First-principles data

Ag3In3SnSb [Pm] | revPBE | density of states within about 0.2 eV of the Fermi level: 0.375 states/eV per atom
hexagonal AlCuY [P-62m, #189] | DFT-PBEsol | density of states within about 0.2 eV of the Fermi level: 0.540 states/eV per atom
cubic BiMg3 [Pm-3m, #221] | PET-OMat-S (machine-learned potential) | shear modulus (Hill average): 7.66 GPa | Young's modulus (Hill average): 21.44 GPa | elastic constant C11: 50.99 GPa | elastic constant C12: 28.03 GPa | elastic constant C44: 5.81 GPa | Poisson's ratio (Hill average): 0.400
rhombohedral ordered Ge1.5Si1.5N4 [R3, #146] | RPBE | calculated smallest direct gap: 3.026 eV
trigonal NiCoTiSi6 [P3m1, #156], +1% uniaxial strain along [1-100] | DFT-PBEsol | calculated band gap: 0.00 eV
monoclinic SnSi2Ge3 [Cc, #9] | DFT-PBE | hole mass (harmonic mean over directions): 0.071 m_e
tetragonal CuNa2KO2 [I4mm, #107] | DFT-r2SCAN | shear modulus (Hill average): 7.29 GPa | Young's modulus (Hill average): 20.72 GPa | elastic constant C11: 79.64 GPa | elastic constant C12: 15.15 GPa | elastic constant C13: 36.84 GPa
orthorhombic Ti3CaBa2O9 [Cmm2, #35] | MACE-MPA-0 (machine-learned potential) | bulk modulus: 80 GPa